Formula; Space group; Case; Theory; Remark; Result
BaMg₂AgGa; I4mm, no. 107; neutral Ba monovacancy, 25 atoms/cell; MS-B86bl; -; density of states within about 0.4 eV of the Fermi level 0.620 states/eV per atom
CoNi2Ga6; P-3m1; Fe substituting for Ni, 1 in 8; DFT (r2SCAN); -; "lattice constant a 4.001 Å; lattice constant c 9.653 Å; mean distance from the doped site to its 8 nearest neighbours 2.477 Å; change in volume per atom 0.596 %"
ordered Mg₄Ta₀.₅Nb₁.₅O₉; P3, no. 143; -; DFT (PBEsol); -; energy of formation -2.88 eV/atom
YbPdTl; P31m, no. 157; Ga dopant on a Tl site, 1 in every 9 substituted; r2SCAN-L; doubtful: it includes the strain energy of another functional's geometry; substitution energy -0.52 eV
Sc₄V₃FeO₁₂; P-1, no. 2; -; DFT (r2SCAN); -; "density of states within about 0.4 eV of the Fermi level 0.331 states/eV per atom; spin polarisation near the Fermi level 45.08 %; largest spin moment on one atom 3.860 μB; energy of mixing from ScVO3 and ScFeO3 in the Pnma structure 0.431 meV/atom"
CaHg2; P6/mmm; (11-20) surface, 4.9 Å film; DFT (r2SCAN); doubtful; density of states within about 0.2 eV of the Fermi level 0.742 states/eV per atom
WPt6In; P4/mmm; neutral Pt-on-W antisite, 32-atom cell; r2SCAN+SOC; -; density of states within about 0.4 eV of the Fermi level 0.561 states/eV per atom
CaWO₄; C2/c, no. 15; Lu dopant on a Ca site, 1 in every 4 substituted; DFT (PBEsol); doubtful: it relaxed to a cell whose proportions differ from the given one's by over 8%; substitution energy 0.46 eV
Ag2HgGeSe3Te; Cm; (010) surface, 8.4 Å film; DFT (PBEsol); -; electron affinity 4.53 eV
(10-10) AuCoS₂ surface; R-3m, no. 166; slab thickness = 4.8 Å; DFT (r2SCAN); doubtful: it includes the strain energy of another functional's geometry; surface energy 1.00 J/m2
Sr₅PbTe₆; P-31m, no. 162; -; LDA (VWN); doubtful: it includes the strain energy of another functional's geometry; energy of mixing from SrTe and PbTe in the P63/mmc structure 4.412 meV/atom
Y₆ZrO₁₂; R-3, no. 148; -; DFT (PBEsol); -; density of states within about 0.4 eV of the Fermi level 0.746 states/eV per atom
ordered In₀.₁₂₅Ga₀.₆₂₅Al₀.₂₅P₀.₂₅As₀.₇₅; Fmm2, no. 42; -; PET-OMat-S (machine-learned potential); -; volume 23.7 Å³/atom
CaCuO₂; Cmmm, no. 65; -; HSE12s+SOC; -; volume 11.6 Å³/atom
CaLa₂Zn₃; P4/mmm, no. 123; -; DFT (LDA); -; volume 23.7 Å³/atom
ScPtGa; Pnma, no. 62; -; DFT (PBEsol); -; volume 16.9 Å³/atom
ordered Hf₀.₅Zr₀.₅As₀.₅P₀.₅; R3m, no. 160; -; DFT (PBEsol); -; "density of states within about 0.2 eV of the Fermi level 0.152 states/eV per atom; mean Fermi velocity 3.602 10⁵ m/s"
(010) V₅Cu surface; Cmmm, no. 65; slab thickness = 12.0 Å; DFT (PBEsol); -; calculated band gap 0.00 eV
Co₄Pt₅Cu; P4/mmm, no. 123; -; HSE12s; doubtful: it relaxed to a cell whose proportions differ from the given one's by over 8%; "density of states within about 0.4 eV of the Fermi level 0.280 states/eV per atom; spin polarisation near the Fermi level -28.30 %; largest spin moment on one atom 2.652 μB"
Li₄Y₃LuPt₄Ge₄; P-43m, no. 215; -; hybrid DFT (HSE06); -; energy of mixing from LiLuPtGe and LiYPtGe in the F-43m structure 0.057 meV/atom
Au2SnSb; R3m; -; DFT (PBEsol); -; "density of states within about 0.2 eV of the Fermi level 0.447 states/eV per atom; mean Fermi velocity 9.546 10⁵ m/s"
Mg3ZnCd2S3Se3; Cm; -; hybrid DFT (HSE06); -; calculated band gap 2.71 eV
A15 Mo₃Si; Pm-3n, no. 223; Nb dopant on a Si site, doped with 12.5% niobium; DFT (PBEsol); -; density of states within about 0.4 eV of the Fermi level 0.556 states/eV per atom
PdZrF₆; R-3, no. 148; -; DFT (PBEsol); -; "lattice constant a 5.795 Å; lattice constant c 14.37 Å"
(110) Zr₄N surface; Cmce, no. 64; slab thickness = 11.1 Å; hybrid DFT (HSE06); -; density of states within about 0.2 eV of the Fermi level 0.605 states/eV per atom
ordered MgTe₀.₂₅Se₀.₂₅S₂.₅; P-1, no. 2; -; hybrid DFT (HSE06); -; calculated band gap 0.00 eV
TiNiCu₄Al₂; Pmmm, no. 47; +1% biaxial strain in the (010) plane, {100} in the parent tetragonal cell; DFT (PBEsol); -; "lattice constant a 3.491 Å; lattice constant b 5.260 Å; lattice constant c 5.533 Å"
(110) OsRuP₄ surface; P2/m, no. 10; slab thickness = 10.1 Å; vdW-DF-cx; doubtful: it includes the strain energy of another functional's geometry; surface energy 2.01 J/m2
CdHgZnSe3; Cm; (010) surface, 4.2 Å film; DFT (r2SCAN); -; ionization energy 5.84 eV
Ba₆GaBiSb; P-6, no. 174; -; DFT (LDA); doubtful: it includes the strain energy of another functional's geometry; energy of mixing from Ba6GaSb2 and Ba6GaBi2 in the P-62m structure 0.214 meV/atom
Na₂AcYSe₄; P2/m, no. 10; neutral antisite Ac on the Y sublattice, 32 atoms/cell; DFT (r2SCAN); -; "mean outward shift of the defect site's first shell of neighbours 0.165 Å; largest shift of a host atom 0.193 Å"
(101) Mg₂TiAu₃ surface; P4/mmm, no. 123; slab thickness = 6.0 Å; optB86b-vdW+SOC; -; work function 4.01 eV